DFT results

Q: What does a mean-field microkinetic model on rev-vdW-DF2 (worse than guessing on published processes) give for thermal ALD of Ru on Ru(0001) from Ru(CH2CHCHCH2)(CO)3, then (CH3)2NNH2 (doses: 10 Pa for 2 s then 100 Pa for 10 s, with 5 s purges) (remark: this model missed its lab check; the precursor already loosens a ligand as it lands; the model has no sink for the precursor's carbon, so any that stays limits growth; no growth of Ru, with solid C favoured; that may be false, as this functional puts deposition too far uphill)?
A: The net Ru growth per cycle (100 °C) is 0.00 atoms/nm², the net Ru growth per cycle (200 °C) is 0.00 atoms/nm² and the net Ru growth per cycle (300 °C) is 0.00 atoms/nm².